First-principles data

clean (0001) facet of Co, reaction SiMe3(NMe2) → C5H14NSi* + H* (by C-H scission; SiMe3(NMe2) = (dimethylamino)trimethylsilane), 0.84 nm² supercell
functional: r2SCAN+rVV10
atoms-in-molecules (AIM) charge of the reacting Co atom at the transition state: 0.03 e
atoms-in-molecules (AIM) charge of the reacting C atom at the transition state: 0.56 e
atoms-in-molecules (AIM) charge of the reacting H atom at the transition state: -0.29 e

bare Ru(0001), reaction CoCp(CO)2 → Co(C5H5)(CO)* + CO* (CoCp(CO)2 = dicarbonyl(cyclopentadienyl)cobalt) at a full inhibitor layer of (dimethylamino)trimethylsilane (bound by SiMe3(NMe2) → SiC5H14N* + ½ H2; 1.9 per nm²), less one molecule per cell,, 1.57 nm² cell
functional: r2SCAN+rVV10
atoms-in-molecules (AIM) charge of the reacting Co atom at the transition state: 0.56 e
atoms-in-molecules (AIM) charge of the reacting C atom at the transition state: 0.76 e

wz-CoO(0001) with 5.7 bridging OH nm⁻², as a model of the native oxide on cobalt, reaction [C5H7O2]* + Hf(NMe2)4 → NMe2* + [C5H7O2]Hf(NMe2)3* (Hf(NMe2)4 = tetrakis(dimethylamido)hafnium) at a full inhibitor layer of acetylacetone (enol) (bound by Hacac + OH* → C5H7O2* + H2O; 2.8 per nm²), 1.40 nm² supercell
functional: r2SCAN+rVV10
remark: an unconfirmed saddle; other bonds change too
atoms-in-molecules (AIM) charge of the reacting Co atom at the transition state: 1.23 e
atoms-in-molecules (AIM) charge of the reacting O atom at the transition state: -1.26 e
atoms-in-molecules (AIM) charge of the reacting Hf atom at the transition state: 2.52 e
atoms-in-molecules (AIM) charge of the reacting N atom at the transition state: -1.18 e